{"compound": "tetragonal ordered Hf0.5Ti0.5Zr2Ga2", "space_group": "P4/m", "method": "DFT-r2SCAN", "remark": "doubtful", "c-axis length [Å]": 3.784}
{"compound": "CaGe4O9", "space_group": "C2", "system": "+1% biaxial strain in the (010) plane, other dimensions held", "method": "GW (G0W0 from r2SCAN)", "calculated band gap E_g [eV]": 5.6}
{"compound": "monoclinic TaNb2Se6H3", "space_group": "Cc", "method": "r2SCAN+rVV10", "remark": "doubtful: it includes the strain energy of another functional's geometry", "enthalpy of formation [eV atom⁻¹]": -0.9}
{"compound": "Cs2Hg2Te3", "space_group": "C2/m", "method": "DFT-r2SCAN", "V/N [Å³/atom]": 43}
{"compound": "Na3CrO8", "space_group": "I-42m", "method": "SevenNet-0+D3(BJ) (machine-learned potential)", "wavenumber of the lowest-lying optical phonon at the Brillouin zone centre (negative if imaginary) [cm⁻¹]": -64.09}
{"compound": "CaIrO3-type ferric oxide", "system": "+1.2% (010) biaxial strain", "method": "DFT-r2SCAN", "magnetic moment per atom [μ_B/atom]": 2.0, "measured": "unstrained Fe2O3 (maghemite (γ)): saturation moment per atom 0.5 μB"}
{"compound": "tetragonal TiTaNiGe5", "space_group": "P4/mmm", "method": "DFT-HSE06", "wavenumber of the lowest-lying optical phonon at the Brillouin zone centre (negative if imaginary) [cm⁻¹]": -113.5}
{"compound": "NbAg4", "space_group": "R-3m", "method": "PET-OMat-S (machine-learned potential)", "V/N [Å³/atom]": 18}
{"compound": "tetragonal CaIr2In7", "space_group": "I4/mmm", "method": "DFT-PBEsol", "wavenumber of the lowest-lying optical phonon at the Brillouin zone centre (negative if imaginary) [cm⁻¹]": 46.24}
{"compound": "tetragonal Mo3Pd2", "space_group": "I4/mmm", "method": "PET-OMAD-S (machine-learned potential)", "single-crystal elastic constant C44 [GPa]": 15.25, "Hill-averaged Poisson ratio": 0.430, "polycrystalline longitudinal elastic wave velocity v_l [km s⁻¹]": 5.138, "S-wave velocity of the polycrystalline material [km s⁻¹]": 1.800, "elastic-constant Debye temperature T_D [K]": 248.0}
{"compound": "rhombohedral VMnCo4Ga2", "space_group": "R-3m", "system": "+1.5% (0001) biaxial strain", "method": "DFT-r2SCAN", "a [Å]": 4.097, "c-axis length [Å]": 39.55, "density [g cm⁻³]": 8.335, "mean nearest-neighbour (NN) spacing [Å]": 2.429, "minimum first-shell distance around V [Å]": 2.379, "longest V bond length in the first coordination shell [Å]": 2.520}
{"compound": "Mn5GaAl4", "space_group": "P4/mmm", "method": "DFT-PBEsol", "remark": "doubtful: the cell is unstable against strain in DFT", "single-crystal elastic constant C11 [GPa]": 156.0, "single-crystal elastic constant C12 [GPa]": 184.7, "single-crystal elastic constant C13 [GPa]": 158.1, "single-crystal elastic constant C33 [GPa]": 202.3, "single-crystal elastic constant C44 [GPa]": 104.0}